Computed values

* Ga4PN3 (P-43m): PBEsol mass density 5.479 g/cm3, average nearest-neighbour interatomic distance 2.032 Å, a 4.742 Å, ⟨d$_{NN}$⟩ (N site, 4-fold coordination) 2.006 Å
* NbSn$_3$S$_7$Se (#156): rev-vdW-DF2 mass density 4.610 g/cm3, average nearest-neighbour interatomic distance 2.576 Å, a 3.626 Å, c-axis length 23.80 Å, ⟨d$_{NN}$⟩ (Nb site, 6-fold coordination) 2.534 Å
* ErV intermetallic (#187): PBEsol mass density 9.657 g/cm3, average nearest-neighbour interatomic distance 2.981 Å, a 2.984 Å, c-axis length 4.866 Å, ⟨d$_{NN}$⟩ (V site, 12-fold coordination) 2.982 Å
* HCoO$_2$ (#63): LDA mass density 5.235 g/cm3, average nearest-neighbour interatomic distance 1.538 Å, a 2.809 Å, unit-cell parameter b 11.22 Å, c-axis length 3.703 Å, ⟨d$_{NN}$⟩ (Co site, 6-fold coordination) 1.878 Å; vs experiment: HCoO2 (NaHF2 type, R-3m): density 4.92 g/cm³ (X-ray density, X-ray powder diffraction)
* MnCd intermetallic (#221): PBE (remark: doubtful) mass density 7.833 g/cm3
* strontium titanium chromium oxide (Sr$_2$TiCrO$_6$) (#123): PBEsol mass density 5.418 g/cm3, average nearest-neighbour interatomic distance 2.069 Å, a 3.842 Å, c-axis length 7.706 Å, ⟨d$_{NN}$⟩ (Cr site, 6-fold coordination) 1.912 Å
* K$_2$Ge$_2$Si$_2$O$_7$ (#164): PBE mass density 3.209 g/cm3, average nearest-neighbour interatomic distance 1.883 Å, a 5.459 Å, c-axis length 7.853 Å, ⟨d$_{NN}$⟩ (Ge site, 3-fold coordination) 1.941 Å
* B4AlSb5 (Imm2): PBE mass density 5.505 g/cm3, average nearest-neighbour interatomic distance 2.333 Å, a 3.844 Å, unit-cell parameter b 19.44 Å, c-axis length 5.482 Å, ⟨d$_{NN}$⟩ (B site, 4-fold coordination) 2.319 Å
* TaNbCN (C2): PBE mass density 11.07 g/cm3, average nearest-neighbour interatomic distance 2.242 Å, a 6.012 Å, unit-cell parameter b 10.41 Å, c-axis length 6.486 Å, conventional unit-cell parameter β 117.6 degrees
* gold zinc hydride (AuZnH$_2$) (#123): r2SCAN mass density 8.683 g/cm3, average nearest-neighbour interatomic distance 1.927 Å, a 3.118 Å, c-axis length 5.201 Å, ⟨d$_{NN}$⟩ (Au site, 8-fold coordination) 3.032 Å
* MnNi$_2$ intermetallic (#139): PBEsol (remark: not the ground state) mass density 9.259 g/cm3, average nearest-neighbour interatomic distance 2.426 Å, a 2.426 Å, c-axis length 10.51 Å, ⟨d$_{NN}$⟩ (Mn site, 12-fold coordination) 2.427 Å
* Sn$_4$SiC$_3$ (#156): PBEsol mass density 6.482 g/cm3, average nearest-neighbour interatomic distance 2.220 Å, a 3.084 Å, c-axis length 16.76 Å, mean first-shell distance at the Sn site 2.490 Å